Calculated properties

1. Nb₂FePtSn₂ (I-42d), +3% biaxial (100) strain at constant perpendicular cell length: PET-OMat-S (machine-learned potential) E(ε) − E(0) 36.51 meV per atom, mean in-plane normal stress in the tension-positive convention 9.409 GPa
2. TlSe-type InGaTe₂, (110) plane strained biaxially by -2%: HSE E(ε) − E(0) 4.725 meV per atom, mean in-plane normal stress in the tension-positive convention -1.227 GPa
3. Ba₂Lu₂O₅ (P4/mmm), (001) plane strained biaxially by +3%: MACE-MPA-0 (machine-learned potential) E(ε) − E(0) 22.05 meV per atom, mean in-plane normal stress in the tension-positive convention 6.481 GPa
4. Al3N2P (P3m1), +1.5% shear strain between [0001] and [11-20]: HISS E(ε) − E(0) 0.683 meV per atom, stress in shear 1.117 GPa
5. Na₃AuO (Pm-3m), (001) plane strained biaxially by +1%: MACE-MPA-0 (machine-learned potential) E(ε) − E(0) 0.903 meV per atom, mean in-plane normal stress in the tension-positive convention 0.702 GPa
6. Zn₃Se₂Te (Imm2), (001) plane strained biaxially by +3%: GGA-PBEsol E(ε) − E(0) 9.351 meV per atom, mean in-plane normal stress in the tension-positive convention 2.013 GPa
7. SnGe₃ (P3m1), under uniaxial strain of -3% in the [11-20] direction, other dimensions fixed: GFN1-xTB (tight binding) E(ε) − E(0) 7.487 meV per atom, applied uniaxial stress (σ > 0 for tension) -3.117 GPa
8. Al₃P₂As (I-4m2), (001) plane strained biaxially by +1%: GGA-PBEsol E(ε) − E(0) 1.541 meV per atom, mean in-plane normal stress in the tension-positive convention 1.165 GPa
9. antifluorite Mg₂Si, (111) plane strained biaxially by -2%: AM05 E(ε) − E(0) 7.559 meV per atom, mean in-plane normal stress in the tension-positive convention -2.873 GPa
10. AgAlTe₂ (I-42d), (110) plane strained biaxially by -0.8%: GGA-PBEsol E(ε) − E(0) 0.951 meV per atom, mean in-plane normal stress in the tension-positive convention -0.637 GPa
11. HfSeH2 (Pmn21), +1% uniaxial strain along [100]: r2SCAN+SOC E(ε) − E(0) 0.799 meV per atom, applied uniaxial stress (σ > 0 for tension) 2.123 GPa
12. alpha-GeTe (R3m), +2% uniaxial strain along [11-20]: PET-OMAD-S (machine-learned potential) E(ε) − E(0) 1.831 meV per atom, applied uniaxial stress (σ > 0 for tension) 1.094 GPa
13. In₂PAs (R3m), (0001) plane strained biaxially by +3%: r²SCAN E(ε) − E(0) 18.98 meV per atom, mean in-plane normal stress in the tension-positive convention 3.567 GPa
14. HfGe2 (Cmcm), +1.5% biaxial strain in the (001) plane, other dimensions held: PET-MAD-S 1.6 (machine-learned potential) E(ε) − E(0) 5.605 meV per atom, mean in-plane normal stress in the tension-positive convention 3.277 GPa
15. Pb2SnS2Te (P-3m1), +2.4% uniaxial strain along [0001]: WC E(ε) − E(0) 2.273 meV per atom, applied uniaxial stress (σ > 0 for tension) 1.158 GPa
16. SnHfSiGeO7 (P1), -3.6% uniaxial strain along [001], other dimensions held: GGA-PBEsol E(ε) − E(0) 7.726 meV per atom, applied uniaxial stress (σ > 0 for tension) -5.268 GPa
17. ZnAl₂Se₄ (P-42m), ε_[110] = +1.5%, uniaxial: r²SCAN E(ε) − E(0) 1.498 meV per atom, applied uniaxial stress (σ > 0 for tension) 1.323 GPa
18. TeO₂ (Fdd2), (001) plane strained biaxially by +2%: PET-MAD-S 1.6 (machine-learned potential) E(ε) − E(0) 4.465 meV per atom, mean in-plane normal stress in the tension-positive convention 2.194 GPa
19. zinc-blende ZnS, (110) plane strained biaxially by +1%: LDA+U E(ε) − E(0) 1.610 meV per atom, mean in-plane normal stress in the tension-positive convention 1.636 GPa
20. In₃GaP₃Sb (R3m), under uniaxial strain of +3% in the [1-100] direction, other dimensions fixed: GGA-PBEsol E(ε) − E(0) 7.811 meV per atom, applied uniaxial stress (σ > 0 for tension) 3.150 GPa
21. TiSiC₂ (R3m), ε_[0001] = -0.5%, uniaxial: r²SCAN E(ε) − E(0) 0.329 meV per atom, applied uniaxial stress (σ > 0 for tension) -1.719 GPa
22. Si₆CSn₂Ge₃ (C2), (001) plane strained biaxially by -1.6%: SevenNet-0 (machine-learned potential) E(ε) − E(0) 3.461 meV per atom, mean in-plane normal stress in the tension-positive convention -1.655 GPa
23. V₃W₅ (Im-3m), +1.5% biaxial (110) strain at constant perpendicular cell length: PET-OMat-S (machine-learned potential) E(ε) − E(0) 11.41 meV per atom, mean in-plane normal stress in the tension-positive convention 7.814 GPa
24. GeSb₂S₂Te₂ (R3m), strained +2.4% in shear between [11-20] and [0001]: r2SCAN+rVV10 E(ε) − E(0) 1.054 meV per atom, stress in shear 0.509 GPa